According to r2SCAN, the (0001) surface of TaCo3 (P63/mmc) (10.3 Å film) has a total magnetic moment per atom of 0.57 μB per atom.